According to PBEsol, Pd substituting for Si in Hf3Si2 (space group P4/mbm) (1 in 12) has a substitution energy of 1.33 eV.

According to HSE06, Co substituting for Rh (site 4 of 5) in Rh10GeAs4 (space group C2/m) (1 in 30) has a substitution energy of 1.73 eV.

According to PBEsol, the point defect Cd_{Au} in AuRh₂Y₅ (space group Fmmm) (1 in every 4 substituted) has a substitution energy of 1.12 eV.

According to r2SCAN, Ge substituting for N in MnCN2 (space group R-3m) (1 in 16) has a substitution energy of 4.86 eV.

At the r2SCAN level, the point defect C_{N} (site 1 of 2) in Hf₅ScN₆ (space group C2/m) (1 in every 18 substituted) (remark: doubtful) shows a substitution energy of 1.15 eV.

At the MACE-MPA-0 (machine-learned potential) level, the point defect S_{O} in ScOF (space group P4₁2₁2) (1 in every 16 substituted) shows a substitution energy of 3.99 eV.

At the r2SCAN+D3(BJ)-ATM level, the point defect Al_{V} (site 2 of 2) in SnV₂TaS₈ (space group P2/m) (1 in every 4 substituted) (remark: doubtful: it includes the strain energy of another functional's geometry) shows a substitution energy of 0.30 eV.

According to r2SCAN, In substituting for Al in chalcopyrite AgAlSe2 (space group I-42d) (1 in 10) has a substitution energy of 0.88 eV.